We ran DFT-r2SCAN on an In atom (neighbours O at 2.13, 2.14, 2.16, 2.19 and 2.23 Å; nearest metal Ga at 3.02 Å; 4.88 Å from the defect) at an O vacancy holding one H (charge 0; as H on metal; the missing O was bonded to 2 In and 2 Ga; nearest metals Ga at 1.9 Å, Ga at 2.1 Å, In at 2.2 Å, In at 2.6 Å and Ga at 3.4 Å) in amorphous indium-gallium oxide (2:1 In:Ga) (remark: not checked against measurements; a learned potential made the glass; it may ionize in a larger cell; this method's Ga and In couplings were 30 to 70% too small in two measured radicals; the isotropic part lacks core polarization; this form is never the stable one in HSE06) and found that its isotropic ¹¹⁵In HFCC is 175 MHz, its smallest-magnitude principal value of the ¹¹⁵In hyperfine tensor is 172 MHz, its principal hyperfine parameter Aii of ¹¹⁵In (second largest in magnitude) is 172 MHz and its A_max(¹¹⁵In) (hyperfine principal value of largest magnitude) is 180 MHz.
When an In atom (neighbours O at 2.12, 2.16, 2.18, 2.19, 2.19 and 2.51 Å; nearest metal Zn at 2.99 Å; 3.95 Å from the defect) at an O vacancy holding one H (charge 0; as H on metal; the missing O was bonded to 2 In and 1 Ga; nearest metals Ga at 1.6 Å, In at 1.8 Å, In at 3.2 Å, Ga at 3.2 Å and Zn at 3.5 Å) in amorphous 2:1:2 indium-gallium-zinc oxide is calculated with DFT-r2SCAN (remark: not checked against measurements; a learned potential made the glass; this method's Ga and In couplings were 30 to 70% too small in two measured radicals; the isotropic part lacks core polarization; this form is never the stable one in HSE06), the isotropic ¹¹⁵In HFCC is -35.1 MHz, the smallest-magnitude principal value of the ¹¹⁵In hyperfine tensor is -34.3 MHz, the principal hyperfine parameter Aii of ¹¹⁵In (second largest in magnitude) is -34.6 MHz and the A_max(¹¹⁵In) (hyperfine principal value of largest magnitude) is -36.3 MHz.